First-principles data

When LiY12Co6 (Im-3, No. 204) is calculated with r2SCAN, the elongation of the equilibrium shape is 1, the flatness of the equilibrium shape is 1, the mean surface energy of the equilibrium shape is 1.08 J/m², the formation energy of a 5 nm particle is 0.171 eV per atom and the sphericity of the equilibrium shape is 0.96.
We ran RPBE on the (001) surface of TaMoN (P4/nmm) (slab: large) and found that its adsorption energy of H by RPBE is -0.28 eV.